{"compound": "beryllium telluride (BeTe)", "space_group": "R-3m", "system": "T/K = 600", "method": "r2SCAN+rVV10", "lattice thermal conductivity within one 100 nm grain (a) [W/(m K)]": 8.5, "lattice thermal conductivity within one 100 nm grain (b) [W/(m K)]": 8.5, "lattice thermal conductivity within one 100 nm grain (c) [W/(m K)]": 0.62}
{"compound": "o-Fe3B", "system": "T/K = 600", "method": "DFT (r2SCAN)", "remark": "metallic, and in good metals electrons carry most of the heat; by PBEsol, their part is 7.5 W/(m K) at 300 K; the lattice part leaves out scattering by electrons, so may be too high", "lattice thermal conductivity within one 100 nm grain (a) [W/(m K)]": 5.0, "lattice thermal conductivity within one 100 nm grain (b) [W/(m K)]": 4.5, "lattice thermal conductivity within one 100 nm grain (c) [W/(m K)]": 3.7}
{"compound": "barium samarium indium sulfide (Ba3SmInS6)", "space_group": "R-3c", "system": "T/K = 600", "method": "r2SCAN+rVV10", "lattice thermal conductivity within one 100 nm grain (a) [W/(m K)]": 0.77, "lattice thermal conductivity within one 100 nm grain (b) [W/(m K)]": 0.77, "lattice thermal conductivity within one 100 nm grain (c) [W/(m K)]": 1.1}
{"compound": "Ag2 Mg1 S4 Si1", "space_group": "I-42m", "system": "T/K = 300", "method": "DFT (r2SCAN)", "lattice thermal conductivity within one 100 nm grain (a) [W/(m K)]": 1.2, "lattice thermal conductivity within one 100 nm grain (b) [W/(m K)]": 1.2, "lattice thermal conductivity within one 100 nm grain (c) [W/(m K)]": 0.57}
{"compound": "Sb2S3", "space_group": "P-1", "system": "at 300 K", "method": "r2SCAN+rVV10", "lattice thermal conductivity within one 100 nm grain (a) [W/(m K)]": 0.71, "lattice thermal conductivity within one 100 nm grain (b) [W/(m K)]": 0.75, "lattice thermal conductivity within one 100 nm grain (c) [W/(m K)]": 0.44}
{"compound": "praseodymium bromide (PrBr3)", "space_group": "P6_3/m", "system": "T/K = 300", "method": "r2SCAN+rVV10", "lattice thermal conductivity within one 100 nm grain (a) [W/(m K)]": 1.1, "lattice thermal conductivity within one 100 nm grain (b) [W/(m K)]": 1.1, "lattice thermal conductivity within one 100 nm grain (c) [W/(m K)]": 2.4}
{"compound": "strontium indium fluoride (Sr2InF7)", "space_group": "P2_1/c", "system": "T/K = 300", "method": "DFT (r2SCAN)", "lattice thermal conductivity within one 100 nm grain (a) [W/(m K)]": 1.5, "lattice thermal conductivity within one 100 nm grain (b) [W/(m K)]": 1.4, "lattice thermal conductivity within one 100 nm grain (c) [W/(m K)]": 1.5}
{"compound": "As1 P2 Sb1", "space_group": "Cm", "system": "T/K = 600", "method": "r2SCAN+rVV10", "lattice thermal conductivity within one 100 nm grain (a) [W/(m K)]": 0.83, "lattice thermal conductivity within one 100 nm grain (b) [W/(m K)]": 7.5, "lattice thermal conductivity within one 100 nm grain (c) [W/(m K)]": 1.7}